Simulation summary

- a-In–Ga–Zn–O with cation ratio In:Ga:Zn = 1:2:1, O atom (of a hydroxyl; neighbours Ga at 1.87 Å (which has 4 O), In at 2.13 Å (5 O); H at 1.001 Å; 1.0 Å from the defect) at interstitial H (charge +1; as a hydroxyl; nearest metals In at 2.5 Å, Ga at 2.5 Å, In at 2.6 Å, Ga at 3.0 Å and Ga at 3.0 Å), 1 eV smearing, energy calibration from the experimental ZnO peak position: r2SCAN with half a core hole (remark: such values missed their lab check; a learned potential made the glass; includes a lasting rearrangement of the glass) photon energy at which the O K-edge absorption cross section first reaches 0.25 Mb 533.68 eV, O K-edge XAS intensity-weighted average energy (IWAE, 528–548 eV) 540.32 eV, X-ray absorption peak energy E$_{p}$ (O K edge, 1st of 3 peaks) 539.8 eV, absorption peak position E$_{peak}$ at the O K edge (peak 2 of 3) 541.3 eV, photon energy at the 3rd of 3 O K-edge absorption maxima 546.0 eV
- a-In–Ga–Zn–O with cation ratio In:Ga:Zn = 4:1:1, O atom (neighbours In at 2.06 Å (which has 4 O), Ga at 2.14 Å (5 O), In at 2.19 Å (5 O), Zn at 2.28 Å (5 O); 2.59 Å from the defect) at an O vacancy (charge +2; the missing O was bonded to 3 In and 1 Ga; nearest metals In at 2.2 Å, In at 2.4 Å, Ga at 2.6 Å, In at 2.8 Å and In at 3.8 Å), 1 eV smearing, energy calibration from the experimental ZnO peak position: LAK with a full core hole on r2SCAN geometries (remark: such values missed their lab check; a learned potential made the glass) photon energy at which the O K-edge absorption cross section first reaches 0.25 Mb 530.02 eV, O K-edge XAS intensity-weighted average energy (IWAE, 528–548 eV) 538.05 eV, X-ray absorption peak energy E$_{p}$ (O K edge, 1st of 5 peaks) 530.5 eV, absorption peak position E$_{peak}$ at the O K edge (peak 2 of 5) 533.4 eV, photon energy at the 3rd of 5 O K-edge absorption maxima 536.4 eV, energy position of peak 4 of 5 in the O K-edge X-ray absorption near-edge structure 539.4 eV
- low-density a-InGaZnO$_{4}$ model with ρ = 4.75 g·cm⁻³, O atom (of a hydroxyl; neighbours Ga at 1.92 Å (which has 4 O), In at 2.15 Å (5 O); H at 0.973 Å; 0.97 Å from the defect) at interstitial H (charge +1; as a hydroxyl; nearest metals Ga at 2.6 Å, In at 2.8 Å, Ga at 2.9 Å, Zn at 3.0 Å and Zn at 3.4 Å), 1 eV smearing, energy calibration from the experimental ZnO peak position: r2SCAN with half a core hole (remark: such values missed their lab check; a learned potential made the glass) photon energy at which the O K-edge absorption cross section first reaches 0.25 Mb 534.08 eV, O K-edge XAS intensity-weighted average energy (IWAE, 528–548 eV) 540.02 eV, X-ray absorption peak energy E$_{p}$ (O K edge, 1st of 2 peaks) 538.7 eV, absorption peak position E$_{peak}$ at the O K edge (peak 2 of 2) 544.5 eV
- amorphous In-Ga oxide (In:Ga = 3:1), O atom (neighbours Ga at 1.83 Å (which has 4 O), In at 2.09 Å (5 O), In at 2.15 Å (5 O); 3.02 Å from the defect) at an O vacancy (charge 0; the missing O was bonded to 3 In and 1 Ga; nearest metals Ga at 1.5 Å, In at 1.8 Å, In at 2.4 Å, In at 3.3 Å and Ga at 3.3 Å), 1 eV broadening, energy scale calibrated to ZnO's measured peak: LAK with a full core hole on r2SCAN geometries (remark: such values missed their lab check; a learned potential made the glass) photon energy at which the O K-edge absorption cross section first reaches 0.25 Mb 531.51 eV, O K-edge XAS intensity-weighted average energy (IWAE, 528–548 eV) 538.27 eV, X-ray absorption peak energy E$_{p}$ (O K edge, 1st of 2 peaks) 534.1 eV, absorption peak position E$_{peak}$ at the O K edge (peak 2 of 2) 537.1 eV
- amorphous In-Ga oxide (In:Ga = 1:1), O atom (of a hydroxyl; neighbours In at 2.18 Å (which has 6 O), In at 2.19 Å (6 O); H at 0.981 Å; 0.98 Å from the defect) at interstitial H (charge +1; as a hydroxyl; nearest metals In at 2.7 Å, In at 2.7 Å, In at 2.7 Å, Ga at 3.0 Å and In at 3.3 Å), 1 eV broadening, energy scale calibrated to ZnO's measured peak: r2SCAN with a full core hole (remark: such values missed their lab check; a learned potential made the glass) photon energy at which the O K-edge absorption cross section first reaches 0.25 Mb 532.92 eV, O K-edge XAS intensity-weighted average energy (IWAE, 528–548 eV) 539.34 eV, X-ray absorption peak energy E$_{p}$ (O K edge, 1st of 3 peaks) 534.2 eV, absorption peak position E$_{peak}$ at the O K edge (peak 2 of 3) 536.8 eV, photon energy at the 3rd of 3 O K-edge absorption maxima 539.3 eV
- amorphous Ga2O3, O atom (neighbours Ga at 1.90 Å (which has 4 O), Ga at 2.00 Å (4 O), Ga at 2.12 Å (4 O), Ga at 2.14 Å (5 O); 2.28 Å from the defect) at an O vacancy (charge 0; the missing O was bonded to 3 Ga; nearest metals Ga at 1.5 Å, Ga at 1.7 Å, Ga at 2.0 Å, Ga at 2.8 Å and Ga at 3.1 Å), 1 eV broadening, energy scale calibrated to ZnO's measured peak: LAK with a full core hole on r2SCAN geometries (remark: such values missed their lab check; a learned potential made the glass) photon energy at which the O K-edge absorption cross section first reaches 0.25 Mb 532.51 eV, O K-edge XAS intensity-weighted average energy (IWAE, 528–548 eV) 538.41 eV, X-ray energy at which the O K-edge absorption has its only peak 534.3 eV
- a-In–Ga–Zn–O with cation ratio In:Ga:Zn = 4:2:3, O atom (of a hydroxyl; neighbours Zn at 2.00 Å (which has 4 O), In at 2.13 Å (6 O), In at 2.22 Å (6 O); H at 1.026 Å; 1.03 Å from the defect) at interstitial H (charge +1; as a hydroxyl; nearest metals Zn at 2.2 Å, Zn at 2.6 Å, In at 2.6 Å, In at 2.7 Å and In at 2.8 Å), 1 eV smearing, energy calibration from the experimental ZnO peak position: r2SCAN with a full core hole (remark: such values missed their lab check; a learned potential made the glass) photon energy at which the O K-edge absorption cross section first reaches 0.25 Mb 533.62 eV, O K-edge XAS intensity-weighted average energy (IWAE, 528–548 eV) 539.71 eV, X-ray energy at which the O K-edge absorption has its only peak 539.0 eV
- a-In–Ga–Zn–O with cation ratio In:Ga:Zn = 10:1:1, O atom (neighbours In at 2.10 Å (which has 5 O), In at 2.10 Å (5 O), In at 2.19 Å (6 O)), no defects, quench #2, broadening = 1 eV, energy calibrated to expt. ZnO peak: r2SCAN with half a core hole (remark: such values missed their lab check; a learned potential made the glass) photon energy at which the O K-edge absorption cross section first reaches 0.25 Mb 530.87 eV, O K-edge XAS intensity-weighted average energy (IWAE, 528–548 eV) 538.11 eV, X-ray absorption peak energy E$_{p}$ (O K edge, 1st of 4 peaks) 533.5 eV, absorption peak position E$_{peak}$ at the O K edge (peak 2 of 4) 535.7 eV, photon energy at the 3rd of 4 O K-edge absorption maxima 537.7 eV, energy position of peak 4 of 4 in the O K-edge X-ray absorption near-edge structure 544.3 eV
- amorphous In-Zn oxide (In:Zn = 1:3), O atom (neighbours In at 2.08 Å (which has 5 O), Zn at 2.12 Å (5 O), Zn at 2.15 Å (4 O), In at 2.21 Å (5 O); 2.87 Å from the defect) at an O vacancy (charge +2; the missing O was bonded to 2 In and 2 Zn; nearest metals In at 1.6 Å, Zn at 2.8 Å, In at 2.8 Å, Zn at 3.2 Å and Zn at 3.2 Å), 1 eV broadening, energy scale calibrated to ZnO's measured peak: LAK with a full core hole on r2SCAN geometries (remark: such values missed their lab check; a learned potential made the glass; includes a lasting rearrangement of the glass) photon energy at which the O K-edge absorption cross section first reaches 0.25 Mb 531.12 eV, O K-edge XAS intensity-weighted average energy (IWAE, 528–548 eV) 538.09 eV, X-ray absorption peak energy E$_{p}$ (O K edge, 1st of 3 peaks) 532.6 eV, absorption peak position E$_{peak}$ at the O K edge (peak 2 of 3) 534.8 eV, photon energy at the 3rd of 3 O K-edge absorption maxima 538.2 eV
- a-In–Ga–Zn–O with cation ratio In:Ga:Zn = 1:1:4, O atom (of those within 4 Å) whose 1s level changes most at an O vacancy (charge +2): LAK with a full core hole on r2SCAN geometries (remark: such values missed their lab check; a learned potential made the glass; some sites include a lasting rearrangement of the glass) mean O K-edge absorption onset over 16 sites (cross-section threshold 0.25 Mb, 1 eV broadening, calibrated to the measured ZnO peak) 531.78 eV, lowest O K-edge XAS onset energy among 16 sites (at a cross section of 0.25 Mb, broadened by 1 eV, aligned to the experimental ZnO peak) 531.12 eV, upper end of the range of oxygen K-edge onsets across 16 sites (defined at 0.25 Mb, 1 eV spectral broadening, energy axis calibrated with the measured ZnO peak) 533.03 eV, site-to-site variation in the oxygen K-edge onset (1σ, 16 sites) 0.51 eV, mean O K-edge absorption onset over the 4 sites bonded to 1 In, 1 Ga and 1 Zn (cross-section threshold 0.25 Mb, 1 eV broadening, calibrated to the measured ZnO peak) 531.65 eV, site-averaged O K-edge XANES onset energy (3 sites with 4 Zn nearest neighbors, 0.25 Mb cross-section criterion, 1 eV broadening, energy scale aligned with the measured ZnO peak) 531.85 eV
- amorphous In-Ga-Zn oxide (In:Ga:Zn = 3:1:1), O atom (neighbours Ga at 1.95 Å (which has 4 O), In at 2.15 Å (5 O), In at 2.18 Å (5 O), In at 2.25 Å (6 O)), defect-free, quenched sample 4, 1 eV broadening, energy scale calibrated to ZnO's measured peak: LAK with a full core hole on r2SCAN geometries (remark: such values missed their lab check; a learned potential made the glass) photon energy at which the O K-edge absorption cross section first reaches 0.25 Mb 532.13 eV, O K-edge XAS intensity-weighted average energy (IWAE, 528–548 eV) 538.55 eV, X-ray absorption peak energy E$_{p}$ (O K edge, 1st of 3 peaks) 533.5 eV, absorption peak position E$_{peak}$ at the O K edge (peak 2 of 3) 536.5 eV, photon energy at the 3rd of 3 O K-edge absorption maxima 538.4 eV
- a-In$_{2}$O$_{3}$, O atom (neighbours In at 2.09 Å (which has 6 O), In at 2.14 Å (5 O), In at 2.17 Å (6 O), In at 2.20 Å (5 O); 3.01 Å from the defect) at an O vacancy (charge 0; the missing O was bonded to 4 In; nearest metals In at 1.6 Å, In at 1.8 Å, In at 2.2 Å, In at 2.5 Å and In at 3.6 Å), 1 eV smearing, energy calibration from the experimental ZnO peak position: LAK with a full core hole on r2SCAN geometries (remark: such values missed their lab check; a learned potential made the glass) photon energy at which the O K-edge absorption cross section first reaches 0.25 Mb 531.53 eV, O K-edge XAS intensity-weighted average energy (IWAE, 528–548 eV) 538.62 eV, X-ray absorption peak energy E$_{p}$ (O K edge, 1st of 3 peaks) 533.7 eV, absorption peak position E$_{peak}$ at the O K edge (peak 2 of 3) 538.4 eV, photon energy at the 3rd of 3 O K-edge absorption maxima 545.6 eV
- amorphous In-Ga-Zn oxide (In:Ga:Zn = 5:1:3), O atom (neighbours Ga at 1.82 Å (which has 4 O), In at 2.18 Å (6 O), In at 2.21 Å (6 O); 2.76 Å from the defect) at an O vacancy (charge 0; the missing O was bonded to 2 In and 1 Zn; nearest metals In at 1.4 Å, In at 2.1 Å, Zn at 2.2 Å, In at 3.2 Å and Zn at 3.3 Å), 1 eV broadening, energy scale calibrated to ZnO's measured peak: r2SCAN with half a core hole (remark: such values missed their lab check; a learned potential made the glass) photon energy at which the O K-edge absorption cross section first reaches 0.25 Mb 532.15 eV, O K-edge XAS intensity-weighted average energy (IWAE, 528–548 eV) 538.22 eV, X-ray absorption peak energy E$_{p}$ (O K edge, 1st of 3 peaks) 534.4 eV, absorption peak position E$_{peak}$ at the O K edge (peak 2 of 3) 539.2 eV, photon energy at the 3rd of 3 O K-edge absorption maxima 545.1 eV
- amorphous In-Ga-Zn oxide (In:Ga:Zn = 1:1:2), O atom (neighbours Ga at 1.86 Å (which has 4 O), Zn at 1.91 Å (4 O), In at 2.13 Å (3 O); 3.41 Å from the defect) at an O vacancy (charge 0; the missing O was bonded to 1 In, 1 Ga and 2 Zn; nearest metals In at 1.5 Å, Zn at 2.2 Å, Zn at 2.3 Å, Ga at 2.7 Å and Zn at 3.5 Å), 1 eV broadening, energy scale calibrated to ZnO's measured peak: r2SCAN with a full core hole (remark: such values missed their lab check; a learned potential made the glass) photon energy at which the O K-edge absorption cross section first reaches 0.25 Mb 532.09 eV, O K-edge XAS intensity-weighted average energy (IWAE, 528–548 eV) 538.50 eV, X-ray absorption peak energy E$_{p}$ (O K edge, 1st of 4 peaks) 534.7 eV, absorption peak position E$_{peak}$ at the O K edge (peak 2 of 4) 537.1 eV, photon energy at the 3rd of 4 O K-edge absorption maxima 542.4 eV, energy position of peak 4 of 4 in the O K-edge X-ray absorption near-edge structure 546.0 eV
- a-In–Ga–Zn–O with cation ratio In:Ga:Zn = 2:1:2, O atom (neighbours Zn at 1.98 Å (which has 4 O), Zn at 2.03 Å (4 O), In at 2.18 Å (6 O), In at 2.23 Å (6 O)), no defects, quench #2, broadening = 1 eV, energy calibrated to expt. ZnO peak: r2SCAN with half a core hole (remark: such values missed their lab check; a learned potential made the glass) photon energy at which the O K-edge absorption cross section first reaches 0.25 Mb 531.65 eV, O K-edge XAS intensity-weighted average energy (IWAE, 528–548 eV) 538.59 eV, X-ray absorption peak energy E$_{p}$ (O K edge, 1st of 2 peaks) 534.0 eV, absorption peak position E$_{peak}$ at the O K edge (peak 2 of 2) 537.2 eV
- amorphous In-Zn oxide (In:Zn = 1:1), O atom (neighbours Zn at 2.06 Å (which has 4 O), Zn at 2.07 Å (5 O), In at 2.07 Å (5 O), In at 2.19 Å (5 O); 2.52 Å from the defect) at an O vacancy (charge +2; the missing O was bonded to 3 In and 1 Zn; nearest metals Zn at 2.1 Å, In at 2.4 Å, In at 2.6 Å, In at 2.7 Å and Zn at 2.8 Å), 1 eV broadening, energy scale calibrated to ZnO's measured peak: r2SCAN with half a core hole (remark: such values missed their lab check; a learned potential made the glass) photon energy at which the O K-edge absorption cross section first reaches 0.25 Mb 531.51 eV, O K-edge XAS intensity-weighted average energy (IWAE, 528–548 eV) 538.59 eV, X-ray absorption peak energy E$_{p}$ (O K edge, 1st of 4 peaks) 534.7 eV, absorption peak position E$_{peak}$ at the O K edge (peak 2 of 4) 538.6 eV, photon energy at the 3rd of 4 O K-edge absorption maxima 542.6 eV, energy position of peak 4 of 4 in the O K-edge X-ray absorption near-edge structure 545.8 eV
- amorphous In-Ga-Zn oxide (In:Ga:Zn = 1:3:2), O atom (neighbours Ga at 1.85 Å (which has 4 O), Ga at 1.86 Å (4 O), In at 2.15 Å (5 O)), defect-free, quenched sample 3, 1 eV broadening, energy scale calibrated to ZnO's measured peak: LAK with a full core hole on r2SCAN geometries (remark: such values missed their lab check; a learned potential made the glass) photon energy at which the O K-edge absorption cross section first reaches 0.25 Mb 532.74 eV, O K-edge XAS intensity-weighted average energy (IWAE, 528–548 eV) 538.75 eV, X-ray absorption peak energy E$_{p}$ (O K edge, 1st of 2 peaks) 535.2 eV, absorption peak position E$_{peak}$ at the O K edge (peak 2 of 2) 537.8 eV
- a-In–Ga–Zn–O with cation ratio In:Ga:Zn = 1:3:6, O atom (of a hydroxyl; neighbours Ga at 1.85 Å (which has 5 O), Ga at 2.04 Å (5 O); H at 0.982 Å; 0.98 Å from the defect) at interstitial H (charge +1; as a hydroxyl; nearest metals Zn at 2.4 Å, Ga at 2.4 Å, Ga at 2.5 Å, Ga at 2.5 Å and Zn at 2.6 Å), 1 eV smearing, energy calibration from the experimental ZnO peak position: r2SCAN with a full core hole (remark: such values missed their lab check; a learned potential made the glass; includes a lasting rearrangement of the glass) photon energy at which the O K-edge absorption cross section first reaches 0.25 Mb 534.04 eV, O K-edge XAS intensity-weighted average energy (IWAE, 528–548 eV) 539.75 eV, X-ray energy at which the O K-edge absorption has its only peak 538.3 eV
- a-In–Ga–Zn–O with cation ratio In:Ga:Zn = 2:2:1, O atom (of a hydroxyl; neighbours Ga at 1.92 Å (which has 5 O), Zn at 2.00 Å (4 O); H at 0.995 Å; 1.0 Å from the defect) at interstitial H (charge +1; as a hydroxyl; nearest metals Ga at 2.3 Å, Zn at 2.5 Å, Zn at 2.9 Å, In at 3.0 Å and In at 3.1 Å), 1 eV smearing, energy calibration from the experimental ZnO peak position: LAK with a full core hole on r2SCAN geometries (remark: such values missed their lab check; a learned potential made the glass) photon energy at which the O K-edge absorption cross section first reaches 0.25 Mb 534.10 eV, O K-edge XAS intensity-weighted average energy (IWAE, 528–548 eV) 539.24 eV, X-ray absorption peak energy E$_{p}$ (O K edge, 1st of 3 peaks) 535.7 eV, absorption peak position E$_{peak}$ at the O K edge (peak 2 of 3) 539.0 eV, photon energy at the 3rd of 3 O K-edge absorption maxima 543.5 eV
- a-In–Ga–Zn–O with cation ratio In:Ga:Zn = 2:1:1, O atom (neighbours In at 2.11 Å (which has 5 O), In at 2.12 Å (6 O), In at 2.21 Å (5 O), In at 2.32 Å (6 O)), no defects, quench #4, broadening = 1 eV, energy calibrated to expt. ZnO peak: r2SCAN with half a core hole (remark: such values missed their lab check; a learned potential made the glass) photon energy at which the O K-edge absorption cross section first reaches 0.25 Mb 531.40 eV, O K-edge XAS intensity-weighted average energy (IWAE, 528–548 eV) 538.28 eV, X-ray absorption peak energy E$_{p}$ (O K edge, 1st of 3 peaks) 533.3 eV, absorption peak position E$_{peak}$ at the O K edge (peak 2 of 3) 535.8 eV, photon energy at the 3rd of 3 O K-edge absorption maxima 540.2 eV
- a-In–Ga–Zn–O with cation ratio In:Ga:Zn = 5:1:6, O atom (neighbours Zn at 2.05 Å (which has 4 O), In at 2.08 Å (5 O), In at 2.17 Å (6 O), In at 2.18 Å (6 O)), no defects, quench #1, broadening = 1 eV, energy calibrated to expt. ZnO peak: r2SCAN with half a core hole (remark: such values missed their lab check; a learned potential made the glass) photon energy at which the O K-edge absorption cross section first reaches 0.25 Mb 531.42 eV, O K-edge XAS intensity-weighted average energy (IWAE, 528–548 eV) 538.52 eV, X-ray absorption peak energy E$_{p}$ (O K edge, 1st of 2 peaks) 534.2 eV, absorption peak position E$_{peak}$ at the O K edge (peak 2 of 2) 537.5 eV